DFT (r2SCAN) gives the (001) surface of Ga5As3Te3 in Cm a surface energy of 0.61 J/m^2.
r²SCAN+U gives Co10Ge3O16 in R-3m, No. 166 a shear modulus of 79 GPa and a modulus of elasticity of 206 GPa.
DFT (r2SCAN) gives Zr2Fe3Ni4 in C2/m, No. 12 (remark: the magnetic order is undecided) a magnetization M of 0.86 Bohr magnetons per atom.
DFT (r2SCAN) gives AlRu2O6 in P321, No. 150 a bulk modulus K of 247 GPa.
DFT (r2SCAN) predicts that bixbyite In2O3(111) in Ia-3, No. 206 has an ionisation energy of 6.44 eV. In experiments on In2O3 (Ia-3), the ionisation energy is 8.15 eV.
G0W0@r²SCAN predicts that palmierite-type Ba3Nb2O8 (atoms: as cut) has a calculated QP gap at the G0W0 level of 6.71 eV.
DFT (r2SCAN) predicts that WAl(110) in P4/nmm, No. 129 (slab: large) has a ΔE_C* (r2SCAN) of 1.77 eV, a ΔE_O* (r2SCAN) of -1.34 eV and an E_ads(C) − E_ads(O) (r2SCAN) of 3.102 eV.
r²SCAN+rVV10 gives Ag24PdP7Te32 in P1 a density ρ of 6.33 g/cc, an energy relative to competing phases of 103 meV per atom, an E_coh of 2.87 eV per atom and a DOS(E_F) of 0.21 per eV per atom.